Computed values

HSE06 predicts that interstitial hydrogen adjacent to fluorine on the oxygen site in HfZrO4 (Pc) (polar orthorhombic phase, Hf and Zr in alternate (001) planes, charge -1, spin 1/2, on the O site with 1 Hf and 2 Zr at a mean 2.11 Å, about C1 symmetry, nucleus: O with 2 Hf at 2.04 to 2.08 Å, 1 Zr at 2.17 Å and 1 H at 2.32 Å, 3.38 Å from the atom with the most spin) (remark: this charge is never the stable one) has a net p spin on the atom (in its PAW sphere) of 0.018 electrons.
HSE06 predicts that tungsten on the hafnium site in monoclinic HfO2 (charge -2, spin 1, about C1 symmetry, nucleus: O with 2 Hf at 2.01 to 2.04 Å and 1 W at 2.05 Å, 2.05 Å from the atom with the most spin) (remark: this charge is never the stable one) has a net p spin on the atom (in its PAW sphere) of 0.040 electrons.
HSE06 gives an oxygen monovacancy adjacent to magnesium on the silicon site in quartz (SiO2) (P3221) (charge -1, spin 1/2, about C1 symmetry, nucleus: O with 2 Si at 1.62 Å, 1.62 Å from the atom with the most spin) a net p spin on the atom (in its PAW sphere) of 0.029 electrons.
HSE06 gives zinc on the silicon site in β-Si3N4 (P63/m) (charge 0, spin 1, about Cs symmetry, nucleus: N with 2 Si at 1.73 Å and 1 Zn at 1.99 Å, 3.05 Å from the atom with the most spin) a net p spin on the atom (in its PAW sphere) of 0.463 electrons.
HSE06 gives interstitial hydrogen adjacent to interstitial hydrogen in α-Al2O3 (R-3c) (charge -1, spin 1/2, about C1 symmetry, nucleus: O with 4 Al at 1.86 to 2.11 Å and 1 H at 2.02 Å, 2.02 Å from the atom with the most spin) (remark: this charge is never the stable one) a net p spin on the atom (in its PAW sphere) of 0.049 electrons.
HSE06 predicts that interstitial nitrogen in wurtzite ZnO (P63mc) (charge +2, spin 1/2, about Cs symmetry, nucleus: O with 1 N at 1.33 Å and 3 Zn at 2.15 to 2.20 Å, 1.33 Å from the atom with the most spin) (remark: this charge is never the stable one) has a net p spin on the atom (in its PAW sphere) of 0.124 electrons.
HSE06 gives an oxygen interstitial adjacent to an oxygen interstitial in monoclinic Ga2O3 (charge -1, spin 1/2, about Ci symmetry, nucleus: O with 4 Ga at 1.98 to 2.13 Å, 2.34 Å from the atom with the most spin, mean of 2 alike) (remark: this charge is never the stable one) a net p spin on the atom (in its PAW sphere) of 0.031 electrons.
HSE06 gives an indium monovacancy adjacent to fluorine on the oxygen site in bixbyite In2O3 (charge -1, spin 1/2, on the In site with 6 O at a mean 2.19 Å, about C1 symmetry, nucleus: O with 4 In at 2.17 to 2.26 Å, 2.66 Å from the atom with the most spin) (remark: this charge is never the stable one) a net p spin on the atom (in its PAW sphere) of 0.056 electrons.
HSE06 predicts that a nitrogen interstitial in wurtzite AlN (charge +1, spin 1, about Cs symmetry, nucleus: N with 4 Al at 1.84 to 1.91 Å, 2.78 Å from the atom with the most spin, mean of 6 alike) has a net p spin on the atom (in its PAW sphere) of 0.020 electrons.
HSE06 gives aluminum on the silicon site in Si2N2O (Cmc21) (charge +1, spin 1, about C1 symmetry, nucleus: O with 2 Si at 1.60 to 1.64 Å, 2.65 Å from the atom with the most spin, mean of 2 alike) a net p spin on the atom (in its PAW sphere) of 0.025 electrons.